Simulation summary

crystal	space group	case	functional	cleavage energy [J/m2]
Sc2Ge2S5	P-3m1, #164	2D sheet, 1-layer-thick film	rev-vdW-DF2	0.29
Hf2S2SeTe	Pm, #6	2D sheet, number of layers: 2	r2SCAN+D3(BJ)	0.33
WSSe	Cm, #8	2D sheet, 1-layer-thick film	SevenNet-0+D3(BJ) (machine-learned potential)	0.52
Ga4N3Cl3	Cm, #8	2D sheet, 1-layer-thick film	PBE+D3(BJ)	0.24